Computed values

(3-aminopropyl)triethoxysilane adsorbed on α-cristobalite SiO2(101) with 2.4 OSiMe3 and 2.4 OH per nm², coverage 0.61 × 10¹⁴ cm⁻², molecular state by RPBE-D3//r2SCAN+rVV10 (remark: not checked against measurements; one of several forms of this termination) => E_slab+ads − E_slab − E_ads,free -1.32 eV
CoCp(CO)2 adsorbed on Si(100)-(2×1), with one Cl on each dimer atom, coverage 0.85 × 10¹⁴ cm⁻², molecular state by rev-vdW-DF2//r2SCAN+rVV10 (remark: not checked against measurements) => E_slab+ads − E_slab − E_ads,free -0.39 eV
tBuNH2 adsorbed on amorphous HfO2 with 6.7 OH per nm², coverage 0.84 × 10¹⁴ cm⁻², molecular state by HSE06-D3//r2SCAN+rVV10 (remark: not checked against measurements; one small patch, and a learned potential made the glass) => E_slab+ads − E_slab − E_ads,free -1.44 eV
B(OEt)3 adsorbed on hydroxylated α-Al2O3(0001), with 15.3 bridging OH per nm², coverage 0.73 × 10¹⁴ cm⁻², molecular state by rev-vdW-DF2//r2SCAN+rVV10 (remark: not checked against measurements) => E_slab+ads − E_slab − E_ads,free -0.89 eV